DFT results

| Compound | Symmetry | Case | Functional | Result |
|---|---|---|---|---|
| HgMgSeTe | R3m | (11-20) facet, 4.4 Å thin film | WC | computed band gap 2.1 eV |
| MgInAlO4 | R3m | Hg substituting for Al, 1 in 4 | HSE03 | computed max. energy gap near EF 1.486 eV; computed ε(lowest unoccupied) − ε(highest occupied) 0.627 eV; highest spin moment of any atom 0.241 μ_B |
| SnHfCdZnO6 | R3 | - | AM05 | direction-averaged hole mass mh (harmonic mean) 2.116 m0 |
| AgSe | F-43m | (110) facet, 12.4 Å thin film | GGA-PBEsol | DOS near EF (about ±0.2 eV) 0.913 states/eV per atom |
| SnSi2N4 | Pm | - | r²SCAN | ρ_calc 4.545 g/cm^3; average nearest-neighbour interatomic distance 1.790 angstrom; lattice parameter a 7.816 angstrom; cell length b 3.063 angstrom; c-axis length 7.906 angstrom; angle β between the conventional lattice vectors a and c 116.9 deg |
| AgAu6 | C2/m | (001) facet, 6.4 Å thin film | GGA-PBEsol | average nearest-neighbour interatomic distance 2.745 angstrom; slab thickness between the outermost nuclei 5.066 angstrom; minimum interatomic distance 2.702 angstrom |
| TaScBa2S6 | R-3 | (11-20) facet, 7.1 Å thin film | WC | IP 5.9 eV |
| TiIrSi2 | P21/m | (100) surface, 9.2 Å film | GGA-PBEsol | DOS near EF (about ±0.2 eV) 0.657 states/eV per atom |